{"compound": "orthorhombic CoNiPd2 intermetallic", "space_group": "No. 25", "method": "DFT-PBEsol", "density of states within about 0.4 eV of the Fermi energy [states/eV per atom]": 1.301, "DOS spin polarization near EF [%]": -57.79, "largest single-site spin moment (m_max) [μB]": 1.875}